Ag2PF6 [C2/c]; r²SCAN; average Bader volume of Ag 21.1 Å3; average Bader volume of P 2.1 Å3; average Bader volume of F 12.9 Å3
La2NiCu3As4 [P-4m2]; r²SCAN; average Bader volume of La 21.2 Å3; average Bader volume of Ni 14.0 Å3; average Bader volume of Cu 13.3 Å3; average Bader volume of As 21.0 Å3